DFT results

| Formula | Space group | Case | Functional | Remark | Result |
|---|---|---|---|---|---|
| alpha-quartz SiO2 | P3221 | Hf on Si's site next to interstitial Na, net spin 0 μB at charge +1 and 1 μB at charge 0 | r2SCAN | one charge is never the lowest (negative U) | generalised configuration coordinate offset ΔQ between the +1 and 0 charge states 4.51 amu^½ Å; max. atomic displacement, +1/0 0.39 Å |
| 4H-silicon carbide | P6_3mc, No. 186 | C interstitial next to the H interstitial, net spin 1 μB at charge 0 and 0 μB at charge -1, in a metastable form at charge -1 | HISS | - | generalised configuration coordinate offset ΔQ between the 0 and -1 charge states 0.62 amu^½ Å; max. atomic displacement, 0/-1 0.05 Å |
| β-silicon nitride | - | substitutional B impurity at the Si site next to antisite Si on the N sublattice, on the N site with 3 Si neighbours at a mean 1.73 Å, net spin 1 μB at charge -1 and 0 μB at charge -2, in a metastable form at charge -2 | r2SCAN | one charge is never the lowest (negative U); the same atoms are lower as another defect | generalised configuration coordinate offset ΔQ between the -1 and -2 charge states 1.00 amu^½ Å; max. atomic displacement, -1/-2 0.14 Å |
| monoclinic gallium oxide | - | substitutional N impurity at the O site next to a Ga vacancy defect, on the Ga site with 4 O neighbours at a mean 1.84 Å and the O site with 3 Ga neighbours at a mean 1.87 Å, net spin 1 μB at charge -1 and 0 μB at charge -2, in a metastable form at charge -1 | DD-r²SCAN | one charge is never the lowest (negative U) | generalised configuration coordinate offset ΔQ between the -1 and -2 charge states 3.61 amu^½ Å; max. atomic displacement, -1/-2 0.27 Å |
| HZO | Pc, No. 7 | substitutional Au impurity at the Hf site, net spin 0 μB at charge -3 and 1 μB at charge -4 | HISS | it has rearranged away from the named sites; one charge is never the lowest (negative U) | generalised configuration coordinate offset ΔQ between the -3 and -4 charge states 6.33 amu^½ Å; max. atomic displacement, -3/-4 0.58 Å |
| zinc-blende aluminum arsenide | F-43m, No. 216 | substitutional Ti impurity at the Al site, net spin 0 μB at charge +1 and 1 μB at charge 0 | HSE06 | - | generalised configuration coordinate offset ΔQ between the +1 and 0 charge states 1.39 amu^½ Å; max. atomic displacement, +1/0 0.06 Å |
| MgO | Fm-3m | Rh on Mg's site, net spin 0 μB at charge +1 and 1 μB at charge 0 | HSE06 | - | generalised configuration coordinate offset ΔQ between the +1 and 0 charge states 1.55 amu^½ Å; max. atomic displacement, +1/0 0.22 Å |
| wurtzite gallium nitride | P6_3mc, No. 186 | substitutional As impurity at the N site next to a N vacancy defect, net spin 0 μB at charge +3 and 1 μB at charge +2, in a metastable form at charge +2 | HISS | one charge is never the lowest (negative U) | generalised configuration coordinate offset ΔQ between the +3 and +2 charge states 4.09 amu^½ Å; max. atomic displacement, +3/+2 0.29 Å |
| polar orthorhombic hafnium oxide | Pca2_1, No. 29 | substitutional W impurity at the Hf site, net spin 0 μB at charge -4 and 1 μB at charge -5 | r2SCAN | one charge is never the lowest (negative U); an unsure charge correction; one charge would lose its carrier to a band | generalised configuration coordinate offset ΔQ between the -4 and -5 charge states 2.88 amu^½ Å; max. atomic displacement, -4/-5 0.17 Å |
| monoclinic ZrO2 | P21/c | N on O's site, on the O site with 3 Zr neighbours at a mean 2.09 Å, net spin 1 μB at charge +2 and 0 μB at charge +1, in a metastable form at charge +2 | DD-r²SCAN | one charge is never the lowest (negative U) | generalised configuration coordinate offset ΔQ between the +2 and +1 charge states 2.13 amu^½ Å; max. atomic displacement, +2/+1 0.17 Å |
| rutile TiO2 | P42/mnm | vacancy of Ti, net spin 1 μB at charge -1 and 0 μB at charge -2, in a metastable form at charge -2 | r2SCAN | one charge is never the lowest (negative U); depends on the cell's size | generalised configuration coordinate offset ΔQ between the -1 and -2 charge states 2.91 amu^½ Å; max. atomic displacement, -1/-2 0.20 Å |
| diamond-cubic Ge | Fd-3m | N on Ge's site next to Sn on Ge's site, net spin 1 μB at charge 0 and 0 μB at charge -1 | HSE06 | - | generalised configuration coordinate offset ΔQ between the 0 and -1 charge states 7.07 amu^½ Å; max. atomic displacement, 0/-1 0.94 Å |